{"compound": "10 µm of 2H-AlGaN2, doped to 2.3e16 cm⁻³", "method": "Band-to-band tunnelling model with HSE06 gap and PBE momentum matrix elements", "log10(J_tunnel) at V_BR [A/cm²]": -13.6}
{"compound": "20-micron zincblende AlGaN2 film with a doping level of 5.5 x 10^15 cm^-3", "method": "Band-to-band tunnelling model with HSE06 gap and PBE momentum matrix elements", "log10(J_tunnel) at V_BR [A/cm²]": -17.5}
{"compound": "1.8-µm-thick GaP doped at 1×10¹⁶ cm⁻³", "method": "VASP (PBE)", "remark": "an upper limit", "log10(J_tunnel) at V_BR [A/cm²]": -20}
{"compound": "20 µm of 3C-BN, doped to 2.5e15 cm⁻³", "method": "Band-to-band tunnelling model with HSE06 gap and PBE momentum matrix elements", "remark": "an upper limit", "log10(J_tunnel) at V_BR [A/cm²]": -20}
{"compound": "1.4-µm-thick Al4AsSb3 doped at 2.2×10¹⁶ cm⁻³", "method": "band-to-band tunnelling in the simulated diode, from HSE06-matched PBE bands", "remark": "an upper limit", "log10(J_tunnel) at V_BR [A/cm²]": -20}
{"compound": "20-micron zincblende SiC film with a doping level of 7 x 10^15 cm^-3", "method": "Band-to-band tunnelling model with HSE06 gap and PBE momentum matrix elements", "remark": "an upper limit", "log10(J_tunnel) at V_BR [A/cm²]": -20}
{"compound": "1.15 µm AlGaP2 film with a doping density of 1 × 10^15 cm^-3", "method": "VASP (mBJ)", "remark": "an upper limit", "log10(J_tunnel) at V_BR [A/cm²]": -20}
{"compound": "1.1 µm GaAs film with a doping density of 1 × 10^15 cm^-3", "method": "VASP (mBJ)", "remark": "an upper limit", "log10(J_tunnel) at V_BR [A/cm²]": -20}
{"compound": "10 µm thick 2H-C layer doped at 5 × 10¹⁶ cm⁻³", "method": "VASP (PBE)", "remark": "an upper limit", "log10(J_tunnel) at V_BR [A/cm²]": -20}
{"compound": "20-micron zincblende BAs film with a doping level of 2 x 10^15 cm^-3", "method": "VASP (PBE)", "remark": "an upper limit", "log10(J_tunnel) at V_BR [A/cm²]": -20}
{"compound": "2H-BP drift region with a thickness of 20 µm and a doping level of 2 × 10¹⁵ cm⁻³", "method": "Quantum ESPRESSO (PBE)", "remark": "an upper limit", "log10(J_tunnel) at V_BR [A/cm²]": -20}
{"compound": "0.96 µm Al3GaSb4 film with a doping density of 1 × 10^15 cm^-3", "method": "VASP (mBJ)", "remark": "an upper limit", "log10(J_tunnel) at V_BR [A/cm²]": -20}